Simulation summary

1. LuScGa2O6 (P-3m1): DFT-PBEsol (remark: doubtful: the cell and its end members may not have kept one structure) enthalpy of mixing ΔH_mix from the P63/mmc end members LuGaO₃ and ScGaO₃ 7.070 meV per atom